Within rev-vdW-DF2, IrH(PF₃)₄ adsorbed on Si-terminated IrSi(011) (axes b < a < c) with 5.1 Cl per nm² adsorbed beforehand (lateral cell area: 1.57 nm²) (remark: a rough estimate, and no saddle; the path's top lies elsewhere) is found to have an energy cost of forcing the molecule through the layer, with respect to the gas of 0.70 eV.

SiH₄ adsorbed on the Si-terminated Mo₃Si(110) surface pre-covered by 7.4 Br nm⁻² (lateral cell area: 1.35 nm²) was studied in r2SCAN+rVV10//rev-vdW-DF2 (remark: a rough estimate, and no saddle), where its energy cost of forcing the molecule through the layer, with respect to the gas equals 0.60 eV.

WO₂Cl₂(ads) on Si-terminated t-WSi₂(112) (I precoverage = 5.6 nm⁻²) (lateral cell area: 1.24 nm²) was studied in optB88-vdW//rev-vdW-DF2 (remark: may include a further rebuilding of the surface; a rough estimate, and no saddle; the path's top lies elsewhere), where its energy cost of forcing the molecule through the layer, with respect to the gas equals 0.67 eV.

Within optB88-vdW//rev-vdW-DF2, SiH₃CH₃ on Si-terminated NbSi₂(101̄2) with a preadsorbed CH₃O density of 7.8 × 10¹⁴ cm⁻² (lateral cell area: 1.53 nm²) (remark: a rough estimate, and no saddle; the path's top lies elsewhere) is found to have an energy cost of forcing the molecule through the layer, with respect to the gas of 0.43 eV.